Computed values

crystal, space group, system, theory, remark, surface energy σ [J/m²]
cubic SrLaAlSiO₆, No. 216, (1 0 0) surface, DFT (r2SCAN), may be polar, 1.7
monoclinic V₃W₆Mo₂, No. 12, (5 1 0) surface, DFT (r2SCAN), -, 3.5
NiPd(BO3)2, R-3, (0001) surface, r2SCAN+U, -, 1.2
RbBa3O2, Cmcm, (010) surface, DFT (r2SCAN), -, 0.1